Computed values

Formula & Space group & Case & Theory & Remark & Result & observed \\
\hline
La$_{5}$RuTe$_{4}$ & I4/m, No. 87 & - & r²SCAN & - & formation energy E$_{f}$ of the most favorable swap defect between two different elements -0.13 eV & - \\
HfTi$_{3}$ & P6$_{3}$/mmc, No. 194 & - & GGA-PBEsol & - & crystallographic density D$_{x}$ 7.44 g/cm³; ΔE vs. competing phases 33 meV per atom; density of states at the Fermi energy 1.06 per eV per atom & - \\
Pd15P2 & R-3 & (20-25) surface & r2SCAN+rVV10 & - & surface energy per unit area 1.77 J m-2 & - \\
Tm$_{3}$P$_{2}$ & P$\bar{3}$m1, No. 164 & - & r2SCAN+rVV10 & - & exfoliation energy 135.43 meV/Å² & - \\
Y$_{2}$Rh$_{2}$Al & Immm, No. 71 & - & r²SCAN & - & mean atomic volume 20.1 Å³ per atom & - \\
Ba15VP48 & P1 & - & r2SCAN+rVV10 & - & mean atomic volume 24.7 Å³ per atom & - \\
MnSn$_{3}$ & P$\bar{1}$, No. 2 & - & r²SCAN & the magnetic order is undecided & magnetic moment per atom 0.00 μ_B/atom & - \\
wurtzite magnesium selenide & - & - & an optimally tuned hybrid with spin-orbit coupling & - & calculated E$_{g}$ 4.82 eV & MgSe (zincblende, F-43m): band gap 4.0 eV \\